BaPbTi2O6 (Amm2), +1.5% biaxial strain in the (001) plane by SCAN -> CBM effective mass 0.87 mₑ
HfZr2TiO8 (I-4), +1% uniaxial strain along [001] by revTPSS -> CBM effective mass 2.77 mₑ
InGa3P3As (Cm) by DFT-LDA -> CBM effective mass 0.06 mₑ
Na6Cl5Br (Cmmm), -1.5% biaxial strain in the (010) plane by rev-vdW-DF2 -> CBM effective mass 0.38 mₑ
BN (F-43m) by DFT (PBEsol) -> CBM effective mass 0.38 mₑ
Pb2O3 (Cmcm), +1% uniaxial strain along [100] by DFT (PBEsol) -> CBM effective mass 0.50 mₑ
AlB3N4 (Imm2), at 4.5 GPa by GLLB-SC -> CBM effective mass 0.68 mₑ
HgZn5Se6 (Pm), +1% biaxial strain in the (001) plane by DFT-LDA -> CBM effective mass 0.06 mₑ
Ge2SSe (Pmn2_1) by r2SCAN meta-GGA -> CBM effective mass 0.27 mₑ
Sr3PCl3 (Pm-3m) by RPBE+D3 -> CBM effective mass 0.47 mₑ
Mo4Se3S5 (Cm), -3.6% biaxial strain in the (100) plane, other dimensions held by r2SCAN+rVV10 (remark: doubtful) -> CBM effective mass 0.47 mₑ
LuHf2NbO8 (Cmm2) by DFT-LDA (remark: doubtful) -> CBM effective mass 1.05 mₑ
Hf2ZrTiS8, sheet by rVV10 -> CBM effective mass 0.56 mₑ
monoclinic HfO2 (P21/c) by PW91+U -> CBM effective mass 1.48 mₑ
InAlN2 (P-6m2), at 8 GPa by r2SCAN meta-GGA -> CBM effective mass 0.18 mₑ
InNbO4 (P-4m2) by DFT (PBEsol) -> CBM effective mass 0.68 mₑ
Mg3ZnO4 (Cmmm), -0.8% uniaxial strain along [010] by PBE+D3(BJ) -> CBM effective mass 0.30 mₑ
orthorhombic FeS2 by r2SCAN meta-GGA (remark: doubtful) -> CBM effective mass 1.60 mₑ
MgZnBr4 (Cmmm) by PBE+D3 -> CBM effective mass 0.24 mₑ
HfTiSn2O8 (P3m1), +0.5% uniaxial strain along [0001] by DFT (PBE) (remark: doubtful) -> CBM effective mass 2.65 mₑ
LuYGa2O6 (P4/mmm) by DFT (PBE) -> CBM effective mass 0.51 mₑ
InB2AlP4 (Amm2) by AM05 -> CBM effective mass 0.50 mₑ
Sn7ZnO8 (Pmm2) by DFT-LDA -> CBM effective mass 0.38 mₑ
Be2Cd2SeTe3 (C2) by DFT (PBEsol) -> CBM effective mass 0.16 mₑ